Calculated properties

* niobium nitride Nb₄N₃ [I4/mmm], manganese hopping between interstitial positions: r2SCAN Bader atomic charge of manganese in the transition-state configuration -0.09 e, m_Mn at the TS 0 μB, saddle-point relaxation volume 19.3 Å3, shortest Mn-N interatomic distance at the saddle point 1.86 Å, shortest Mn-Nb interatomic distance at the saddle point 2.07 Å
* IrAl intermetallic [Pm-3m], manganese diffusion via vacancies, substituting for Al, as a complex with a vacant Al site: r2SCAN Bader charge of Mn in the lowest-energy configuration 0.96 e, μ(Mn) in the lowest-energy state 3.82 μB, defect relaxation volume in the ground state -5.9 Å3, d_min(Mn-Ir) in the lowest-energy configuration 2.61 Å, d_min(Mn-Al) in the lowest-energy configuration 2.95 Å
* elemental ruthenium (Ru) [P6₃/mmc], cleavage along a (0001) plane doped with Mn at Ru sites, Mn at the cleaved surface after relaxation, Mn areal density 3.95 nm⁻², i.e. 1 per 4 in-plane primitive cells, uncharged cell, interlayer spacing 2.13 Å at the cut: r2SCAN (remark: r2SCAN probably overstates the clean faces' magnetism) partial charge on manganese from Bader analysis 0.67 e, minimum Mn-Ru distance 2.712 Å, signed perpendicular distance Δz of Mn above the outermost atom of the host 0.17 Å, local magnetic moment on Mn 3.73 μB